Simulation summary

Calculations on the band of the skeletal bend at C bonded to Mo and O (mixed with the skeletal bend at Mo bonded to five C and O; the highest in wavenumber of 4 such; 2 modes per cell) at the reacting site after the step Mo(CO)6 → Mo(CO)5* + CO on SiO₂(101) (α-cristobalite, 4.9 single silanols/nm²) (1.6 nm² surface cell) with DFT-PBEsol (remark: not checked against measurements; the product may have lower forms; rough, from few k-points) yield an I_IR per cell (in-plane, x + y) of 110 km/mol.
Calculations on slip by 1/2[11̄1] on the (110) plane in V (Im3̄m) with LDA on r2SCAN geometries (remark: not checked against measurements) yield an unstable stacking energy, atoms relaxed only perpendicular to the fault plane of 757 mJ/m².
With ωB97M-V//ωB97X-D3(BJ), we obtain for the removal of one iodine atom from an isolated AsI₂ molecule to leave AsI (remark: not checked against measurements) a dissociation energy at 0 K of 1.88 eV.
Calculations on the initial uptake of tetrakis(tert-butoxo)hafnium with no inhibitor on bare Cu(111) versus β-Si₃N₄(0001) with 6.0 OH and 6.0 NH per nm² (gas-phase precursor at a pressure of 10 Pa) with transition-state theory on r2SCAN+rVV10 (no better than guessing on published processes) (remark: this method missed its lab check on sticking probabilities; first steps on ideal surfaces, not a film's selectivity; the limits are for a further step that takes 1 s or no time; the slab has a lower form; this approach missed its lab check on selectivity) yield a log₁₀ of uptake rate on Cu(111) over hydroxylated Si₃N₄ (lower limit, 350 °C) of 0.9 and an upper bound on log₁₀(r_Cu(111)/r_Si₃N₄) for hydroxylated Si₃N₄ at 350 °C of 4.6.
Calculations on the reaction RuCpEt(CO)2 → Ru(C5H5)Et(CO)* + CO (RuCpEt(CO)2 = dicarbonyl(cyclopentadienyl)(ethyl)ruthenium) on hydroxylated monoclinic ZrO2(-111), with 4.5 bridging OH per nm² (1.33 nm² cell) with HSE06-D3(BJ)//r2SCAN+rVV10 (remark: not checked against measurements) yield a reaction energy from the separated reactants to the adsorbed products of -0.31 eV, a reaction energy from the separated reactants to the separated products of 0.19 eV and a byproduct desorption energy, E_des of 0.50 eV.
Calculations on O on the N site in beta-Si₃N₄ (charge -2, spin 1/2, on the N site with 3 Si at a mean 1.74 Å, about C1 symmetry, nucleus: Si with 3 N at 1.80 to 1.84 Å, 2.72 Å from the atom with the most spin) with r2SCAN on HSE06 geometries (remark: this charge is never the stable one; the isotropic part lacks core polarization) yield a Fermi-contact hyperfine coupling a for silicon-29 of 132 MHz and a ²⁹Si anisotropic hyperfine parameter b (with A∥ = a + 2b) of -17.0 MHz.
With PBEsol (partly with r2SCAN force constants) + T-matrix and Boltzmann transport, we obtain for Pt on the In site in ZnInGaO₄ (R3m) (ordered structure, +1 charge state, defect concentration 1×10²⁰ cm⁻³, electron-phonon scattering neglected) (remark: the same calculation in r2SCAN missed its lab check on dopants that give free carriers; the real, disordered material conducts heat much less well) a mode-averaged phonon scattering rate at 0.5 THz due solely to defect-induced mass disorder of 0.0084 ns⁻¹, a mode-averaged phonon scattering rate at 1 THz due solely to defect-induced mass disorder of 0.15 ns⁻¹, a mode-averaged phonon scattering rate at 1.5 THz due solely to defect-induced mass disorder of 1.2 ns⁻¹, a mode-averaged phonon scattering rate at 2 THz due solely to defect-induced mass disorder of 20 ns⁻¹, a mode-averaged phonon scattering rate at 3 THz due solely to defect-induced mass disorder of 20 ns⁻¹ and a mode-averaged phonon scattering rate at 4 THz due solely to defect-induced mass disorder of 24 ns⁻¹.
Calculations on adsorbed CH₃C(CH₃)NC(CH₃)O on Cu(111) with rev-vdW-DF2 yield a zero-point energy change on adsorption (ΔZPE) of 0.02 eV, an adsorbate net charge from Bader charge analysis of -0.70 e, a ΔΦ (after minus before adsorption) at one adsorbate per 0.9 nm² of -0.95 eV and a highest-frequency harmonic mode of the adsorbate of 3079 cm^-1.